an isolated pair of neutral H and C atoms (lowest electronic state found, the interaction energy over the bare nuclei's repulsion) was studied in scalar-relativistic r2SCAN (remark: not checked against measurements), where its screening function (0.6 Å apart) equals 0.0647, its screening function (0.7 Å apart) equals 0.0226, its screening function (0.8 Å apart) equals -0.00623 and its screening function (0.9 Å apart) equals -0.0253.
a free pair of neutral tellurium and xenon atoms (lowest-energy electronic solution found, interaction potential in units of the bare nucleus–nucleus Coulomb energy) was studied in scalar-relativistic r2SCAN (remark: not checked against measurements), where its screening function (1.4 Å apart) equals 0.00262, its screening function (1.5 Å apart) equals 0.00198, its screening function (1.6 Å apart) equals 0.00148, its screening function (1.8 Å apart) equals 0.000804, its screening function (2 Å apart) equals 0.000419 and its screening function (2.2 Å apart) equals 0.000212.
Within scalar-relativistic r2SCAN, a free pair of neutral phosphorus and selenium atoms (lowest-energy electronic solution found, interaction potential in units of the bare nucleus–nucleus Coulomb energy) (remark: not checked against measurements) is found to have a screening function (0.2 Å apart) of 0.262, a screening function (0.25 Å apart) of 0.203, a screening function (0.3 Å apart) of 0.158, a screening function (0.35 Å apart) of 0.125, a screening function (0.4 Å apart) of 0.101 and a screening function (0.45 Å apart) of 0.0841.
an isolated pair of neutral V and As atoms (lowest electronic state found, the interaction energy over the bare nuclei's repulsion) was studied in scalar-relativistic r2SCAN (remark: not checked against measurements), where its screening function (0.25 Å apart) equals 0.186, its screening function (0.3 Å apart) equals 0.145, its screening function (0.35 Å apart) equals 0.117, its screening function (0.4 Å apart) equals 0.0937, its screening function (0.45 Å apart) equals 0.0732 and its screening function (0.5 Å apart) equals 0.0579.